H/Si$_{0.5}$Ge$_{0.5}$(100)-(2×1) at a coverage of 1 H per dimer atom, recoil ejection of SiH from the surface, kick 50° from the outward normal at a random open azimuth to the group SiH as a whole, which has 3 Si-Ge bonds to the surface and whose Si lies 1.47 Å below the highest atom, 1.22 nm² cell at 0 K, one trajectory after a recoil of 8.626 eV by r2SCAN molecular dynamics => ejection angle from the surface normal as the SiH$_{2}$ clears the surface 63 degrees, lateral KE of the ejected SiH$_{2}$ as it comes clear 1.09 eV, kinetic energy of SiH$_{2}$ in its center-of-mass frame as it clears the surface 0.44 eV, E$_{kin}$ of the slab at the instant the ejected SiH$_{2}$ clears the surface 0.45 eV, largest substrate-atom displacement u$_{max}$ at the instant the emitted SiH$_{2}$ gets clear 0.57 angstrom
amorphous InGaO_x (In/Ga = 1/5), O atom (bonded to 3 Ga; 3.12 Å from the defect) at an O vacancy (charge 0; the missing O was bonded to 3 Ga; nearest metals Ga at 1.5 Å, Ga at 1.6 Å, Ga at 2.3 Å, In at 3.5 Å and Ga at 3.7 Å) by LAK on r2SCAN geometries (remark: such values missed their lab check; a learned potential made the glass) => C_Q (e²qQ/h) of ¹⁷O 5.68 MHz